Computed values

formula & symmetry & system & theory & remark & surface energy [J/m²] & observed \\
\hline
Rh-Pt-Zn compound Rh$_4$Pt$_5$Zn & No. 123 & (110) slab, 3.9-Å-thick slab & hybrid DFT (HSE06) & doubtful: it includes the strain energy of another functional's geometry & 2.2 & - \\
orthorhombic perovskite barium hafnium sulfide (001) & - & 10.4-Å-thick slab & PET-OMat-S (machine-learned potential) & doubtful: the cells may differ in a second way, such as a distortion that only some of them made, so their differences needn't come from the stated change & 0.5 & - \\
Pd3PtGe2 & C2/c & (001) surface, 5.7 Å film & DFT (r2SCAN) & - & 1.3 & - \\
Ni$_2$PSiY (100) & No. 107 & 7.7-Å-thick slab & vdW-DF-cx & - & 2.2 & - \\
AgCuOTe (100) & No. 129 & 7.5-Å-thick slab & DFT-LDA & doubtful: it includes the strain energy of another functional's geometry & 0.3 & - \\
BaPdAlSi2 & I-4m2 & (100) surface, 6.4 Å film & PET-OMAD-S (machine-learned potential) & - & 0.9 & - \\
Cr-Mn compound Cr$_2$Mn & No. 164 & (11$\bar{2}$0) slab, 9.8-Å-thick slab & hybrid DFT (HSE06) & doubtful: it includes the strain energy of another functional's geometry & 3.7 & - \\
Y$_2$BiTe (yttrium bismuth telluride) & No. 166 & (11$\bar{2}$0) slab, 6.6-Å-thick slab & MACE-MPA-0 (machine-learned potential) & - & 0.7 & - \\
K2UO4 & I4/mmm & (001) surface, 6.6 Å film & PBEsol+SOC & doubtful: it includes the strain energy of another functional's geometry & 0.2 & - \\
Co-Ni-In compound Co$_4$NiIn$_5$ & No. 123 & (110) slab, 6.5-Å-thick slab & MACE-MPA-0 (machine-learned potential) & - & 1.1 & - \\
In-Al compound In$_6$Al$_7$ & No. 166 & (10$\bar{1}$1) slab, 4.8-Å-thick slab & HISS & doubtful: it includes the strain energy of another functional's geometry & 0.7 & - \\
Sr-Ag-Al compound SrAg$_2$Al$_2$ & No. 139 & (100) slab, 4.3-Å-thick slab & DFT (r2SCAN) & - & 1.0 & - \\
marrite (AgAsPbS$_3$) & - & (001) slab, 7.3-Å-thick slab & WC & doubtful: it includes the strain energy of another functional's geometry & 0.3 & - \\
CuGeNO (010) & No. 26 & 20.2-Å-thick slab & DFT (PBEsol) & - & 1.4 & - \\
Ba-In-Ir-Sn compound BaIn$_2$Ir$_4$Sn$_4$ & No. 121 & (100) slab, 10.6-Å-thick slab & MACE-MPA-0 (machine-learned potential) & - & 1.2 & - \\
K$_2$SnBr$_4$ (potassium tin bromide) & No. 12 & (100) slab, 12.4-Å-thick slab & optB88-vdW & doubtful: it includes the strain energy of another functional's geometry & 0.3 & - \\
Ag-Cu compound AgCu$_9$ & No. 83 & (110) slab, 12.2-Å-thick slab & EAM (force field) & - & 1.5 & - \\
Ag-Cu-Ni-Sn compound AgCuNiSn & No. 40 & (010) slab, 4.5-Å-thick slab & r²SCAN+rVV10 & - & 1.1 & - \\
Sr-Mg-In-Sn compound SrMg$_2$InSn & No. 107 & (100) slab, 4.7-Å-thick slab & DFT (r2SCAN) & - & 0.8 & - \\
Mg-Ir-Cu compound Mg$_4$IrCu$_2$ & No. 166 & (0001) slab, 7.0-Å-thick slab & r²SCAN+SOC & - & 0.9 & - \\
Sc-Pd compound ScPd & No. 63 & (110) slab, 9.4-Å-thick slab & DFT (r2SCAN) & - & 1.5 & - \\
Co & P6/mmm & (10-10) surface, 11.2 Å film & MEAM (force field) & - & 1.8 & Co (Fm-3m): mean surface energy 1.95 J/m² (solid at melting point) \\
LaRhPdSi$_2$ (lanthanum rhodium palladium silicide) & No. 119 & (100) slab, 4.1-Å-thick slab & DFT (PBEsol) & - & 1.6 & - \\
F$_2$O$_4$Pb$_2$S (001) & No. 15 & 16.4-Å-thick slab & MS0 & doubtful: it includes the strain energy of another functional's geometry & 0.3 & - \\